We ran the RPA on a reaction (on r2SCAN's orbitals) on monoclinic CoAs2 and found that its energy to give off solid As by the RPA is 0.50 eV per As atom. We ran the RPA on a reaction (on r2SCAN's orbitals) on CuAu-ordered AlGaAs2 in P-4m2 (reaction: release_As) and found that its energy to give off solid As by the RPA is 0.84 eV per As atom. When MgAs2 in I4_122 is calculated with the RPA on a reaction (on r2SCAN's orbitals, with some energies from r2SCAN) (remark: with the correction of another form of a product), the energy to give off solid As by the RPA is -0.04 eV per As atom.